DFT results

Calculations on a N vacancy defect in zinc-blende boron nitride (0 charge state, electron spin 1/2, approximately tetragonal (D_2d) center) with r2SCAN on HSE06 geometries yield a total boron spin population of 0.87 electrons and a total nitrogen spin population of 0.13 electrons. With HSE06, we obtain for the vacancy-B pair (Vac_N–B_Si) in β-trisilicon tetranitride (defect charge -1, S = 1/2, N position (3 × Si, d_avg = 1.73 Å), ~Cs point symmetry) (remark: this charge is never the stable one) a total boron spin population of 0.01 electrons, a total nitrogen spin population of 0.28 electrons and a total silicon spin population of 0.70 electrons. With HSE06, we obtain for B on the C site in 4H-carborundum (polytype 4H, quasicubic (k) site of the C sublattice, defect charge 0, total spin 1/2, local symmetry ≈ C1) a total boron spin population of 0.33 electrons, a total carbon spin population of 0.47 electrons and a total silicon spin population of 0.20 electrons. Calculations on the Mg-B pair (Mg_Si–B_Si) in α-quartz silicon(IV) oxide (q = 0, S = 1/2, approximately C1 symmetry) with r2SCAN on HSE06 geometries yield a total boron spin population of 0.00 electrons, a total magnesium spin population of 0.00 electrons, a total oxygen spin population of 1.00 electrons and a total silicon spin population of 0.00 electrons. Calculations on the vacancy-B pair (Vac_Si–B_Si) in zinc-blende SiGe (ordered alloy, defect charge -1, spin state S = 1, approximate point group Cs) with DD-PBE0 on HSE06 geometries yield a total boron spin population of 0.01 electrons, a total germanium spin population of 1.28 electrons and a total silicon spin population of 0.71 electrons. Calculations on the vacancy-B pair (Vac_Si–B_Si) in elemental silicon (0 charge state, S = 1/2, symmetry close to Cs) with HSE06 yield a total boron spin population of 0.01 electrons and a total silicon spin population of 1.00 electrons. With r2SCAN on HSE06 geometries, we obtain for the vacancy-B pair (Vac_Ga–B_Ga) in gallium mononitride (q = -2, S = 1/2, approximately C1 symmetry) a total boron spin population of -0.01 electrons, a total gallium spin population of -0.01 electrons and a total nitrogen spin population of 1.02 electrons. Calculations on the vacancy-B pair (Vac_C–B_C) in cubic carbon (No. 227) (0 charge state, S = 1/2, symmetry close to Cs) with HSE06 (remark: may be spin-contaminated) yield a total boron spin population of -0.01 electrons and a total carbon spin population of 1.01 electrons.